Simulation summary

r2SCAN+rVV10 gives Li and Ti co-doped wurtzite AlN (2.08% and 4.17% of cation sites, respectively) (fully relaxed, single Al45Ti2LiN48 SQS) (remark: not checked against measurements) a lattice constant a of 3.117 Å and a lattice constant c of 4.971 Å.
DFT (r2SCAN) predicts that LaMg3 (space group Fm-3m) (r2SCAN structure) has a product ρλ of resistivity and mean free path (constant mean free path) of 17.4 ×10⁻¹⁶ Ω m².